Calculated properties

| Crystal | System | Functional | Average DOS within approximately ±0.2 eV of the Fermi level [states/eV per atom] |
|---|---|---|---|
| Zr4N5 | thin film exposing the (100) face, ~11 Å thick, outermost N replaced by P | LDA | 0.164 |